Calculations on tetragonal RuSn5U in P4/mmm, #123 with HSE06 hybrid DFT (remark: doubtful: it includes the strain energy of another functional's geometry) yield a formation energy from the elements of -0.28 eV atom⁻¹.